Simulation summary

formula & symmetry & case & experimental value & method & result \\
\hline
chalcopyrite CuGaS2 & I-42d & - & band gap 2.4 eV & r2SCAN+D3(BJ)-ATM & calculated widest gap near the Fermi level 1.313 eV; calculated gap between filled and empty levels 1.313 eV \\
Ga1 In8 Sn6 & R$\bar{3}$ & - & - & HSEsol & density of states within about 0.4 eV of the Fermi level 0.395 states/eV per atom \\
LaCu2InO4 & P-3m1 & - & - & MACE-MPA-0 (machine-learned potential) & lowest optical phonon at the zone centre (negative if imaginary) 36.96 cm⁻¹ \\
Mg14 Sc1 Y1 & P4/mmm & neutral Y antisite on the Sc site, 64-site supercell & - & HSE06 & density of states within about 0.4 eV of the Fermi level 0.414 states/eV per atom \\
scandium monosulfide & P6$_3$/mmc & W atom occupying a Sc lattice site, sublattice concentration 1/16 & - & PBEsol & substitution energy 4.9 eV \\
Cu1 Fr1 O1 & Cmcm & (1 0 0) face, 12.2 Å thin film & - & r2SCAN+D4 & electron affinity 1.3 eV \\
Ba2 Cu3 O2 Se2 & I4/mmm & - & - & PBEsol & bulk modulus 71 GPa \\
Ba1 F6 Pb1 Sr1 & Imm2 & - & - & PBEsol & formation energy -3.4 eV per atom \\